DFT results

Within DFT-r2SCAN, rhenium carbide (Re2C) (space group P6_3/mmc) is found to have a density of 18.50 g/cm³, an energy above competing phases of -31 meV/atom, a cohesive energy of 7.55 eV/atom and a states at Fermi level of 0.22 per eV per atom. zinc-blende cadmium telluride (space group F-43m) was studied in r2SCAN+rVV10, where its density equals 5.75 g/cm³, its energy above competing phases equals -287 meV/atom and its cohesive energy equals 2.43 eV/atom. Experiment gives it a density of 5.85 g/cm³ (300 K) and a cohesive energy of 99 kcal/mol. Within optB86b-vdW, rhombohedral bismuth triiodide is found to have a density of 5.74 g/cm³ and an energy above competing phases of -138 meV/atom. In experiments on it, the density is 5.778 g/cm³ (293 K). Within r2SCAN+rVV10, thorium diselenide (space group Pnma) is found to have a density of 8.48 g/cm³, an energy above competing phases of -91 meV/atom and a cohesive energy of 5.98 eV/atom. Measurements on it find a density of 8.5 g/cm³ (orthorhombic, 298 K). Within DFT-r2SCAN, Mn5Si3-type pentavanadium trisilicide is found to have a density of 5.32 g/cm³ and a cohesive energy of 5.23 eV/atom. As measured, V5Si3 (P63/mcm) has a density of 5.27 g/cm³ (hexagonal, Mn5Si3 type, phase marked (C) in the table). Within DFT-PBE, barium lanthanum antimonide (BaLa3Sb2) (space group P4/nmm) is found to have a density of 6.21 g/cm³, an energy above competing phases of 23 meV/atom, a cohesive energy of 4.21 eV/atom and a states at Fermi level of 1.25 per eV per atom. Within DFT-PBEsol, dicalcium phosphate (space group P2_1) is found to have a density of 2.85 g/cm³. In experiments on CaHPO4 (P-1), the density is 2.89 g/cm³. CaPb2TeO6 (space group P21/c) was studied in DFT-r2SCAN, where its density equals 7.74 g/cm³, its energy above competing phases equals 9 meV/atom and its cohesive energy equals 4.43 eV/atom. Experimentally, CaPb2TeO6 (monoclinic) has a density of 7.888 g/cm³ (X-ray density). BAs (space group P63mc) was studied in DFT-r2SCAN, where its density equals 5.21 g/cm³, its energy above competing phases equals 22 meV/atom and its cohesive energy equals 4.63 eV/atom. In experiments on BAs (F-43m), the density is 5.22 g/cm³. SrCd2Br6 (space group P-31m) was studied in rev-vdW-DF2, where its density equals 4.60 g/cm³ and its energy above competing phases equals 34 meV/atom. cesium palladium arsenide (Cs2PdAs2) (space group Cmcm) was studied in r2SCAN+rVV10, where its density equals 5.23 g/cm³, its energy above competing phases equals -74 meV/atom and its cohesive energy equals 3.08 eV/atom. Within DFT-r2SCAN, barium silver tantalum oxide (Ba3AgTaO6) (space group R-3c) is found to have a density of 7.16 g/cm³ and a cohesive energy of 5.84 eV/atom. Ca26HgS27 (space group Fm-3m) was studied in DFT-r2SCAN, where its density equals 2.81 g/cm³ and its cohesive energy equals 4.85 eV/atom. Within DFT-r2SCAN, intermetallic WReGa (space group P4/nmm) is found to have a density of 16.34 g/cm³, an energy above competing phases of -9 meV/atom, a cohesive energy of 6.19 eV/atom and a states at Fermi level of 0.15 per eV per atom. Within DFT-r2SCAN, terbium zirconium nickel antimonide (TbZrNi2Sb2) (space group P-4m2) is found to have a density of 8.44 g/cm³, an energy above competing phases of 31 meV/atom and a states at Fermi level of 0.39 per eV per atom. intermetallic PdInGa (space group F-43m) was studied in DFT-PBEsol, where its density equals 8.31 g/cm³ and its states at Fermi level equals 0.38 per eV per atom.